Computed values

- free-standing (1̄11) slab of monoclinic (P21/c) HfO₂ with 8 cation layers, 44 Å² surface cell, 4 × (one O swapped for 2 F) on each of the top and bottom faces: r²SCAN+rVV10 (remark: not checked against measurements) in-plane surface stress τ in the direction of the 6.69 Å cell vector (positive in tension) -0.28 N/m, surface stress τ transverse to the 6.69 Å unit-cell edge (τ > 0 tensile) -1.33 N/m, magnitude of the surface stress f_xy (x along the 6.69 Å cell edge) 0.58 N/m